Compound & Space group & Functional & Result \\
\hline
PtCdBi$_2$O$_6$ & R3 & r2SCAN & nearest neighbours (Pt–O) 2.00 Å; nearest neighbours (Cd–O) 2.19 Å; nearest neighbours (Bi–O) 2.32 Å \\
VCeNa$_2$F$_8$ & P2/m & r2SCAN+U & field gradient Vzz (Na) 1.17 ×10²¹ V/m²; field gradient's asymmetry (Na) 0.48; quadrupole coupling size (Na) 2.94 MHz; highest NQR line (Na) 1.52 MHz; field gradient Vzz (V) 8.98 ×10²¹ V/m²; field gradient's asymmetry (V) 0.46 \\